Computed values

SrIr3B2 (P6/mmm) by r²SCAN -> γ (most stable face and termination, B-rich limit) 1.70 J m-2